HgZnSSe (space group P3m1), +3% biaxial strain in the (0001) plane by DFT-r2SCAN → energy relative to the unstrained cell 12.30 meV/atom, mean in-plane stress, positive in tension 2.629 GPa
Ti4Pt4In2BiSb (space group I-4), +3% uniaxial strain along [110] by DFT-PBEsol → energy relative to the unstrained cell 8.083 meV/atom, uniaxial stress, positive in tension 4.431 GPa
alpha-silver gallium oxide, +4.5% shear deformation between [11-20] and [0001] by DFT-PBEsol → energy relative to the unstrained cell 1.246 meV/atom, shear stress 0.750 GPa
Cs2SeCl4Br2 (space group I4/mmm), +1.5% biaxial strain in the (001) plane by DFT-PBEsol → energy relative to the unstrained cell 0.794 meV/atom, mean in-plane stress, positive in tension 0.266 GPa
zincblende indium(III) antimonide (space group F-43m), uniaxial strain ε = +1.2% along [001] by WC → energy relative to the unstrained cell 0.450 meV/atom, uniaxial stress, positive in tension 0.436 GPa
B3 beryllium selenide, ε_biax = +3% in the (001) plane, all other strains zero by PET-OMat-S (machine-learned potential) → energy relative to the unstrained cell 15.79 meV/atom, mean in-plane stress, positive in tension 4.593 GPa
RuRh2Pt (space group I-4m2), uniaxial strain ε = +1% along [001] by PET-OMat-S (machine-learned potential) → energy relative to the unstrained cell 1.226 meV/atom, uniaxial stress, positive in tension 2.718 GPa
tetragonal silicon disulfide (space group I-42d), uniaxial strain ε = -3% along [001] by DFT-r2SCAN → energy relative to the unstrained cell 1.633 meV/atom, uniaxial stress, positive in tension -0.768 GPa